First-principles data

monolayer HfSe2 supported on Ru (0001)
functional: r²SCAN+rVV10
work per unit area to rigidly separate the interface: 1.39 J/m2
height of the monolayer above the substrate surface: 2.34 Å
WF of the contact: 5.07 eV
ΔE_vac on adding the sheet: -0.206 eV

Zr3MgO (Pm-3m, no. 221), (111) surface
functional: r2SCAN
γ_surf: 1.53 J/m2

ScPO4 (100) (zircon structure)–Co (0001) interface
functional: r²SCAN+rVV10 with HSE06 band edges
Ec − EF at the interface: 2.18 eV

P4_2/mnm MgH2 (110) grown on Cmc2_1 Si2N2O (110)
functional: r²SCAN+rVV10
work of separation: 1.71 J/m2
d_min (film–substrate): 1.48 Å
interfacial dipole: 0.287 eV

Pm-3m YZn(100) on Pnma CaTiO3(010)
functional: r²SCAN+rVV10
d_min (film–substrate): 2.26 Å
interfacial dipole: -0.574 eV

Pm-3m LuPd (100) grown on Fm-3m CaO (100), coincidence cell 2
functional: r²SCAN+rVV10
d_min (film–substrate): 2.07 Å
interfacial dipole: 2.78 eV

Pmmn Cu3Al (021) grown on P-3m1 MgI2 (0001)
functional: r²SCAN+rVV10
remark: this method failed a lab check: work of separation
work of separation: 0.276 J/m2

Fm-3m MgO (100)/F-43m CdTe (110) heterojunction, coincidence cell 2
functional: r²SCAN+rVV10 with HSE06 band edges
valence-band edge of MgO above that of CdTe: -1.13 eV
conduction-band edge of MgO above that of CdTe: 4.28 eV

Fm-3m NaCl (100) grown on Cmc2_1 SrBi2Ta2O9 (100)
functional: r²SCAN+rVV10
d_min (film–substrate): 2.28 Å
interfacial dipole: -1.37 eV

Fm-3m HfC(100) on Fm-3m CaO(100), fit 2
functional: r²SCAN+rVV10
remark: this method failed a lab check: work of separation
work of separation: 0.645 J/m2

Fm-3m Al (111)/Fm-3m Cs2ZrCl6 (111) interface
functional: r²SCAN+rVV10 with HSE06 band edges
remark: this method failed a lab check: a barrier's change between two metals on one substrate
Ec − EF at the interface: 0.945 eV
EF − Ev at the interface: 3.98 eV

P6_3mc GaN (11-20)/Pnma MoO3 (100) heterojunction
functional: r²SCAN+rVV10 with HSE06 band edges
valence-band edge of GaN above that of MoO3: 2.33 eV
conduction-band edge of GaN above that of MoO3: 2.32 eV